Simulation summary

crystal	symmetry	case	theory	ionization potential (IP) [eV]
Sc$_2$SnO$_5$	-	(001) slab, ~10 Å thick, indexed on the ordered crystal's axes, outermost O replaced by Se	rSCAN	5.71
HgZn$_2$SeTe$_2$	P3m1, #156	(11$\bar{2}$0) slab, t$_{film}$ = 8.6 Å	PBE	5.13